Computed values

migration of the O atom deeper into Pd at its (111) surface, 6 O adatoms per cell (10.1 per nm²), the least tightly bound one going from its lowest-energy absorbed state up to 2.15 Å deep to the lowest-energy one 2.15–4.3 Å deep, the rest staying on the surface | RPBE on rescaled rev-vdW-DF2 geometries (remark: not checked against measurements; a host atom moved far off its site; metastable, as a structure with a displaced host atom lies lower; the saddle leads to a state with another adatom moved; not the effective barrier, as the route passes a lower minimum that would trap the atom) | energy of the saddle point relative to the starting site, without zero-point energy 1.14 eV